Calculated properties

Compound  Symmetry  Functional  net magnetization [μ_B/atom]
MgTiN₂  R3̄m  r2SCAN+rVV10  0.00